DFT results

1. tetragonal ordered W₀.₇₅Mo₀.₂₅O₃ in I4mm, at 2 GPa: HSE06@PBE calculated band gap 2.00 eV
2. monoclinic copper yttrium chloride CuYCl₄ in P2/m: HSEsol calculated smallest direct gap 2.881 eV
3. monoclinic ordered Ge₀.₇₅Si₀.₂₅O₂ in C2/m: HSE06 calculated smallest direct gap 4.122 eV
4. orthorhombic TiSiTaC₃ in C222: PET-OMAD-S (machine-learned potential) shear modulus (Hill average) 67.24 GPa, Young's modulus (Hill average) 180.7 GPa, highest zone-centre vibration of the computed cell 768.1 cm⁻¹, energy relative to the Imm2 order 5.995 meV/atom, Poisson's ratio (Hill average) 0.344, longitudinal speed of sound in a polycrystal 6.576 km/s
5. MgZnHF3 in Cmcm: HSE03 calculated smallest direct gap 6.983 eV
6. monoclinic magnesium cadmium zinc sulfide Mg₃CdZn₂S₆ in Pm: r2SCAN electron effective mass 0.23 m_e
7. hexagonal Zr₆BSn₂ in P6̄2m: PET-OMat-S (machine-learned potential) formation energy -0.47 eV/atom
8. orthorhombic scandium iron platinum phosphide ScFe₃Pt₃P₄ in Amm2, spins ferromagnetic: PBE formation energy -0.66 eV/atom